DFT results

r²SCAN gives Mg3MoPd12 in No. 123 a mean Bader basin volume (Mg) of 5.4 Å³, a mean Bader basin volume (Mo) of 13.2 Å³ and a mean Bader basin volume (Pd) of 17.7 Å³.
r²SCAN gives PaPdCu4 in No. 216 a mean Bader basin volume (Pa) of 19.0 Å³, a mean Bader basin volume (Pd) of 18.1 Å³ and a mean Bader basin volume (Cu) of 12.4 Å³.
r2SCAN+rVV10 predicts that CoNb3Te8 in P-6m2 has a mean Bader basin volume (Co) of 12.8 Å³, a mean Bader basin volume (Nb) of 15.9 Å³ and a mean Bader basin volume (Te) of 32.0 Å³.
r²SCAN predicts that mu-Nb6Fe7 in No. 166 has a mean Bader basin volume (Nb) of 15.7 Å³ and a mean Bader basin volume (Fe) of 13.4 Å³.
r²SCAN predicts that Pr3NbO4Cl6 in P63/m has a mean Bader basin volume (Pr) of 18.0 Å³, a mean Bader basin volume (Nb) of 9.9 Å³, a mean Bader basin volume (O) of 13.5 Å³ and a mean Bader basin volume (Cl) of 26.8 Å³.
r2SCAN+rVV10 predicts that BaIrSb in No. 198 has a mean Bader basin volume (Ba) of 28.2 Å³, a mean Bader basin volume (Ir) of 29.9 Å³ and a mean Bader basin volume (Sb) of 28.5 Å³.
r²SCAN predicts that Ti2AlC in R-3m has a mean Bader basin volume (Ti) of 10.0 Å³, a mean Bader basin volume (Al) of 22.8 Å³ and a mean Bader basin volume (C) of 12.9 Å³.
r²SCAN predicts that Ca3(SO4)3·2H2O in No. 5 has a mean Bader basin volume (Ca) of 11.9 Å³, a mean Bader basin volume (H) of 1.9 Å³, a mean Bader basin volume (S) of 3.4 Å³ and a mean Bader basin volume (O) of 15.0 Å³.
r2SCAN+rVV10 predicts that Rb3Au2TlSb2 in No. 6 has a mean Bader basin volume (Rb) of 29.2 Å³, a mean Bader basin volume (Au) of 33.3 Å³, a mean Bader basin volume (Tl) of 36.8 Å³ and a mean Bader basin volume (Sb) of 42.5 Å³.
r2SCAN+U gives Ca2CdNpO6 in No. 146 a mean Bader basin volume (Ca) of 12.3 Å³, a mean Bader basin volume (Cd) of 14.7 Å³, a mean Bader basin volume (Np) of 14.1 Å³ and a mean Bader basin volume (O) of 14.9 Å³.
r2SCAN+U gives FeTiO3 in P1 a mean Bader basin volume (Fe) of 9.4 Å³, a mean Bader basin volume (Ti) of 6.9 Å³ and a mean Bader basin volume (O) of 12.2 Å³.
r²SCAN predicts that Au3GaBi2 in No. 44 has a mean Bader basin volume (Au) of 22.9 Å³, a mean Bader basin volume (Ga) of 14.5 Å³ and a mean Bader basin volume (Bi) of 25.4 Å³.
r²SCAN gives MgCu5 in No. 12 a mean Bader basin volume (Mg) of 5.2 Å³ and a mean Bader basin volume (Cu) of 13.9 Å³.
r2SCAN+U predicts that Ni5O6 in No. 12 has a mean Bader basin volume (Ni) of 8.1 Å³ and a mean Bader basin volume (O) of 10.9 Å³.
r2SCAN+rVV10 predicts that C10H9N3O2 in No. 4 has a mean Bader basin volume (C) of 9.4 Å³, a mean Bader basin volume (H) of 5.5 Å³, a mean Bader basin volume (O) of 17.8 Å³ and a mean Bader basin volume (N) of 13.7 Å³.
r²SCAN predicts that Mg4PdAl in I422 has a mean Bader basin volume (Mg) of 10.3 Å³, a mean Bader basin volume (Pd) of 42.2 Å³ and a mean Bader basin volume (Al) of 33.8 Å³.
r²SCAN gives CoNi14Pd in No. 38 a mean Bader basin volume (Co) of 10.3 Å³, a mean Bader basin volume (Ni) of 10.7 Å³ and a mean Bader basin volume (Pd) of 14.1 Å³.
r2SCAN+U predicts that Mn2SnV3(PO4)6 in No. 1 has a mean Bader basin volume (Mn) of 11.7 Å³, a mean Bader basin volume (Sn) of 9.6 Å³, a mean Bader basin volume (V) of 7.5 Å³, a mean Bader basin volume (P) of 2.8 Å³ and a mean Bader basin volume (O) of 15.4 Å³.
r²SCAN gives Mn2Rh3Ga in Cmmm a mean Bader basin volume (Mn) of 10.3 Å³, a mean Bader basin volume (Rh) of 17.1 Å³ and a mean Bader basin volume (Ga) of 11.1 Å³.
r2SCAN+U predicts that Ni2Mn3O8 in No. 12 has a mean Bader basin volume (Ni) of 9.4 Å³, a mean Bader basin volume (Mn) of 6.6 Å³ and a mean Bader basin volume (O) of 11.4 Å³.
r2SCAN+rVV10 predicts that H2S in No. 142 has a mean Bader basin volume (H) of 7.4 Å³ and a mean Bader basin volume (S) of 32.2 Å³.
r²SCAN predicts that Ca3F7 in No. 12 has a mean Bader basin volume (Ca) of 11.4 Å³ and a mean Bader basin volume (F) of 13.3 Å³.
r²SCAN gives NASICON-type Na4Hf2Ge3O12 a mean Bader basin volume (Na) of 9.3 Å³, a mean Bader basin volume (Hf) of 10.0 Å³, a mean Bader basin volume (Ge) of 8.0 Å³ and a mean Bader basin volume (O) of 17.2 Å³.
r2SCAN+rVV10 predicts that Ba2IClF2 in No. 99 has a mean Bader basin volume (Ba) of 24.9 Å³, a mean Bader basin volume (I) of 47.7 Å³, a mean Bader basin volume (Cl) of 33.4 Å³ and a mean Bader basin volume (F) of 14.3 Å³.
r²SCAN predicts that FeRh4AgGa2 in P4/mmm has a mean Bader basin volume (Fe) of 9.9 Å³, a mean Bader basin volume (Rh) of 16.2 Å³, a mean Bader basin volume (Ag) of 14.3 Å³ and a mean Bader basin volume (Ga) of 11.5 Å³.
r2SCAN+rVV10 gives Cs3NpPu3Te8 in R-3m a mean Bader basin volume (Cs) of 40.6 Å³, a mean Bader basin volume (Np) of 22.7 Å³, a mean Bader basin volume (Pu) of 23.5 Å³ and a mean Bader basin volume (Te) of 49.2 Å³.
r²SCAN predicts that Mg2HgS3 in No. 43 has a mean Bader basin volume (Mg) of 6.4 Å³, a mean Bader basin volume (Hg) of 25.2 Å³ and a mean Bader basin volume (S) of 34.7 Å³.
r2SCAN+rVV10 gives C26H24N2O10S2Zn in P-1 a mean Bader basin volume (N) of 12.6 Å³, a mean Bader basin volume (H) of 5.7 Å³, a mean Bader basin volume (Zn) of 9.0 Å³, a mean Bader basin volume (C) of 9.4 Å³, a mean Bader basin volume (O) of 16.4 Å³ and a mean Bader basin volume (S) of 17.1 Å³.
r²SCAN predicts that Sr3Pd2Ga in No. 62 has a mean Bader basin volume (Sr) of 23.2 Å³, a mean Bader basin volume (Pd) of 40.4 Å³ and a mean Bader basin volume (Ga) of 26.4 Å³.
r²SCAN predicts that Ba2CaAu4Ge3 in No. 115 has a mean Bader basin volume (Ba) of 26.3 Å³, a mean Bader basin volume (Ca) of 14.2 Å³, a mean Bader basin volume (Au) of 27.6 Å³ and a mean Bader basin volume (Ge) of 21.9 Å³.
r²SCAN gives La2CoCu in No. 38 a mean Bader basin volume (La) of 25.2 Å³, a mean Bader basin volume (Co) of 23.3 Å³ and a mean Bader basin volume (Cu) of 22.4 Å³.
r²SCAN predicts that Fe15Ni in No. 221 has a mean Bader basin volume (Fe) of 11.6 Å³ and a mean Bader basin volume (Ni) of 12.4 Å³.